{"formula": "TiSi2", "sg": "Cmcm, orthorhombic", "case": "vacancy-assisted Fe migration, replacing titanium, paired with a titanium vacancy, with a < c < b", "xc": "PBEsol on r²SCAN geometries", "remark": "the same calculation in r2SCAN missed its lab check; an upper bound", "Ea for diffusion at constant cv [eV]": 3.94}
{"formula": "MoC", "sg": "P-6m2, hexagonal", "case": "vacancy-assisted Rh migration, substituting for C, as a complex with a vacant C site", "xc": "optB86b-vdW on r²SCAN geometries", "remark": "the same calculation in r2SCAN missed its lab check; an upper bound", "Ea for diffusion at constant cv [eV]": 1.79}
{"formula": "NiSi", "sg": "Pnma, orthorhombic", "case": "vacancy-assisted Rh migration, Ni-substitutional, in a pair with V_Ni, axes chosen so that c > a > b", "xc": "RPBE on r²SCAN geometries", "remark": "the same calculation in r2SCAN missed its lab check", "Ea for diffusion at constant cv [eV]": 2.30}
{"formula": "IrAl", "sg": "Pm-3m, cubic", "case": "vacancy-assisted Hf migration, starting from Hf_Ir + V_Ir, lowest-energy pair with Hf moved to the Al site", "xc": "PBEsol on r²SCAN geometries", "remark": "the same calculation in r2SCAN missed its lab check; may not be converged with the cell's size; an upper bound", "Ea for diffusion at constant cv [eV]": 3.85}
{"formula": "TiTaN2", "sg": "I41/amd", "case": "Si migration by the vacancy mechanism, an ordered alloy, on N's site, paired with a vacancy of N", "xc": "r2SCAN", "remark": "this method missed its lab check", "Ea for diffusion at constant cv [eV]": 2.30}
{"formula": "ZrB2", "sg": "P6/mmm, hexagonal", "case": "vacancy-assisted La migration, substituting for Zr, as a complex with a vacant Zr site", "xc": "optB86b-vdW on r²SCAN geometries", "remark": "the same calculation in r2SCAN missed its lab check; may not be converged with the cell's size", "Ea for diffusion at constant cv [eV]": 5.76}
{"formula": "NiAl", "sg": "Pm-3m, cubic", "case": "vacancy-assisted Be migration, substituting for Ni, as a complex with a vacant Ni site", "xc": "r2SCAN", "remark": "this method missed its lab check; an upper bound", "Ea for diffusion at constant cv [eV]": 2.59}
{"formula": "RhAl", "sg": "Pm-3m", "case": "Cr migration by the vacancy mechanism, on Rh's site, paired with a vacancy of Rh", "xc": "PBEsol on r²SCAN geometries", "remark": "the same calculation in r2SCAN missed its lab check; an upper bound", "Ea for diffusion at constant cv [eV]": 3.48}
{"formula": "Ti3SiC2", "sg": "P6_3/mmc, hexagonal", "case": "vacancy-assisted Os migration, substituting for Si, as a complex with a vacant Si site", "xc": "r2SCAN", "remark": "this method missed its lab check", "Ea for diffusion at constant cv [eV]": 0.81}
{"formula": "Ni2Al3", "sg": "P-3m1", "case": "Ag migration by the vacancy mechanism, on Ni's site, paired with a vacancy of Ni", "xc": "optB86b-vdW on r²SCAN geometries", "remark": "the same calculation in r2SCAN missed its lab check; the whole cell distorts, so it may depend on the cell's size; an upper bound", "Ea for diffusion at constant cv [eV]": 2.51}
{"formula": "Mo2C", "sg": "Pbcn, orthorhombic", "case": "vacancy-assisted Cd migration, replacing molybdenum, paired with a molybdenum vacancy, with a < c < b", "xc": "RPBE on r²SCAN geometries", "remark": "the same calculation in r2SCAN missed its lab check", "Ea for diffusion at constant cv [eV]": 2.50}
{"formula": "Ta2N", "sg": "P-31m, trigonal", "case": "vacancy-assisted Sb migration, substituting for Ta, as a complex with a vacant Ta site", "xc": "PBEsol on r²SCAN geometries", "remark": "the same calculation in r2SCAN missed its lab check", "Ea for diffusion at constant cv [eV]": 2.93}
{"formula": "MoN", "sg": "Pnma, orthorhombic", "case": "vacancy-assisted Na migration, substituting for Mo, with an Mo vacancy partner, cell setting b < c < a", "xc": "r2SCAN", "remark": "this method missed its lab check; the perfect host can distort, which makes this less sure; a structure wasn't relaxed in its final electronic state", "Ea for diffusion at constant cv [eV]": 2.54}
{"formula": "NbAl3", "sg": "I4/mmm, tetragonal", "case": "vacancy-assisted Cu migration, substituting for Al, as a complex with a vacant Al site", "xc": "RPBE on r²SCAN geometries", "remark": "the same calculation in r2SCAN missed its lab check", "Ea for diffusion at constant cv [eV]": 1.54}
{"formula": "ScAl", "sg": "Pm-3m, cubic", "case": "vacancy-assisted Mg migration, substituting for Al, as a complex with a vacant Al site", "xc": "optB86b-vdW on r²SCAN geometries", "remark": "the same calculation in r2SCAN missed its lab check; the whole cell distorts, so it may depend on the cell's size; an upper bound", "Ea for diffusion at constant cv [eV]": 2.62}
{"formula": "TaB2", "sg": "P6/mmm, hexagonal", "case": "vacancy-assisted Nb migration, substituting for Ta, as a complex with a vacant Ta site", "xc": "r2SCAN", "remark": "this method missed its lab check; the ideal crystal is unstable in this method", "Ea for diffusion at constant cv [eV]": 6.15}
{"formula": "Nb4N3", "sg": "I4/mmm, tetragonal", "case": "vacancy-assisted Pt migration, substituting for Nb, as a complex with a vacant Nb site", "xc": "PBEsol on r²SCAN geometries", "remark": "the same calculation in r2SCAN missed its lab check", "Ea for diffusion at constant cv [eV]": 2.78}
{"formula": "AuAl2", "sg": "Fm-3m, cubic", "case": "vacancy-assisted Be migration, substituting for Al, as a complex with a vacant Al site", "xc": "RPBE on r²SCAN geometries", "remark": "the same calculation in r2SCAN missed its lab check", "Ea for diffusion at constant cv [eV]": 0.97}
{"formula": "Ta2AlC", "sg": "P6_3/mmc, hexagonal", "case": "vacancy-assisted Ti migration, starting from Ti_Al + V_Al, lowest-energy pair with Ti moved to the Ta site", "xc": "optB86b-vdW on r²SCAN geometries", "remark": "the same calculation in r2SCAN missed its lab check", "Ea for diffusion at constant cv [eV]": 1.17}
{"formula": "ZrSi2", "sg": "Cmcm", "case": "Nb migration by the vacancy mechanism, on Zr's site, paired with a vacancy of Zr, axes c < a < b", "xc": "r2SCAN", "remark": "this method missed its lab check", "Ea for diffusion at constant cv [eV]": 5.08}
{"formula": "NbC", "sg": "Fm-3m, cubic", "case": "vacancy-assisted Pd migration, substituting for Nb, as a complex with a vacant Nb site", "xc": "r2SCAN", "remark": "this method missed its lab check", "Ea for diffusion at constant cv [eV]": 3.92}
{"formula": "TiN", "sg": "Fm-3m, cubic", "case": "vacancy-assisted Be migration, substituting for N, as a complex with a vacant N site", "xc": "RPBE on r²SCAN geometries", "remark": "the same calculation in r2SCAN missed its lab check", "Ea for diffusion at constant cv [eV]": 1.98}
{"formula": "RuAl", "sg": "Pm-3m, cubic", "case": "vacancy-assisted Cr migration, substituting for Al, as a complex with a vacant Al site", "xc": "r2SCAN", "remark": "this method missed its lab check; the vacancy wasn't relaxed in its final electronic state", "Ea for diffusion at constant cv [eV]": 3.65}
{"formula": "Nb2N", "sg": "P-31m, trigonal", "case": "vacancy-assisted Ti migration, substituting for Nb, as a complex with a vacant Nb site", "xc": "PBEsol on r²SCAN geometries", "remark": "the same calculation in r2SCAN missed its lab check", "Ea for diffusion at constant cv [eV]": 3.18}
{"formula": "TiSi", "sg": "Pnma, orthorhombic", "case": "vacancy-assisted Rh migration, substituting for Ti, with an Ti vacancy partner, cell setting b < c < a", "xc": "r2SCAN", "remark": "this method missed its lab check", "Ea for diffusion at constant cv [eV]": 2.78}
{"formula": "Pd2Si", "sg": "P-62m", "case": "Zn migration by the vacancy mechanism, on Pd's site, paired with a vacancy of Pd", "xc": "PBEsol on r²SCAN geometries", "remark": "the same calculation in r2SCAN missed its lab check", "Ea for diffusion at constant cv [eV]": 1.17}
{"formula": "Ta2C", "sg": "P-3m1, trigonal", "case": "vacancy-assisted Pd migration, substituting for Ta, as a complex with a vacant Ta site", "xc": "optB86b-vdW on r²SCAN geometries", "remark": "the same calculation in r2SCAN missed its lab check", "Ea for diffusion at constant cv [eV]": 2.22}
{"formula": "MoP", "sg": "P-6m2, hexagonal", "case": "vacancy-assisted Cr migration, substituting for Mo, as a complex with a vacant Mo site", "xc": "optB86b-vdW on r²SCAN geometries", "remark": "the same calculation in r2SCAN missed its lab check", "Ea for diffusion at constant cv [eV]": 3.91}
{"formula": "CuAl2", "sg": "I4/mcm", "case": "Ir migration by the vacancy mechanism, starting from Ir on Al's site and a vacancy of Al, whose lowest pair has Ir moved to Cu's site", "xc": "optB86b-vdW on r²SCAN geometries", "remark": "the same calculation in r2SCAN missed its lab check; a lower, disordered structure isn't counted", "Ea for diffusion at constant cv [eV]": 0.68}
{"formula": "RuTi", "sg": "Pm-3m, cubic", "case": "vacancy-assisted Hf migration, starting from Hf_Ru + V_Ru, lowest-energy pair with Hf moved to the Ti site", "xc": "RPBE on r²SCAN geometries", "remark": "the same calculation in r2SCAN missed its lab check; a structure wasn't relaxed in its final electronic state; may not be converged with the cell's size; an upper bound", "Ea for diffusion at constant cv [eV]": 3.33}
{"formula": "HfC", "sg": "Fm-3m, cubic", "case": "vacancy-assisted Si migration, substituting for C, as a complex with a vacant C site", "xc": "PBEsol on r²SCAN geometries", "remark": "the same calculation in r2SCAN missed its lab check", "Ea for diffusion at constant cv [eV]": 2.88}
{"formula": "HfN", "sg": "Fm-3m, cubic", "case": "vacancy-assisted vanadium migration, substituting for Hf, as a complex with a vacant Hf site", "xc": "PBEsol on r²SCAN geometries", "remark": "the same calculation in r2SCAN missed its lab check", "Ea for diffusion at constant cv [eV]": 3.72}